DFT-HSE06 gives cubic Ir3Ni (Pm-3m, No. 221) a computed E_g of 0.00 eV.
PBEsol+U predicts that orthorhombic In2CuLiTe2Se2 (Fmm2, No. 42) has a computed E_g of 0.21 eV.